low-density amorphous structure of InGaZnO4 at 4.75 grams per cubic centimetre, O atom (bonded to 2 In and 1 Ga; 3.16 Å from the defect) at an O vacancy (charge +2; the missing O was bonded to 1 In, 1 Ga and 1 Zn; nearest metals Zn at 1.9 Å, In at 2.2 Å, Ga at 2.5 Å, Ga at 3.2 Å and Ga at 3.3 Å)
functional: r2SCAN meta-GGA
remark: such values missed their lab check; a learned potential made the glass
C_Q(¹⁷O): 6.02 MHz
electric-field-gradient (EFG) asymmetry η: 0.43